DFT results

| Compound | System | Theory | Remark | In 3d chemical shift in binding energy, referenced to the average of all In sites in the defect-free film [eV] |
|---|---|---|---|---|
| reduced-density amorphous InGaZnO4 (ρ = 4.75 g cm⁻³) | In atom (with a share of the trapped electrons; neighbours O at 2.14, 2.22 and 2.27 Å; nearest metal Ga at 3.00 Å; 1.71 Å from the defect) at an O vacancy holding one H (charge -1; as H on metal; the missing O was bonded to 2 In, 1 Ga and 1 Zn; nearest metals In at 1.7 Å, Ga at 2.0 Å, In at 2.4 Å, Zn at 2.7 Å and Zn at 3.4 Å) | HSE06 ΔSCF on r2SCAN geometries | not checked against measurements; a learned potential made the glass; it may ionize in a larger cell; metals trap two of the electrons, and in HSE06 such forms are almost never as stable as charge +1; without the cell's charged background, about 0.2 eV higher per unit of positive charge | -0.50 |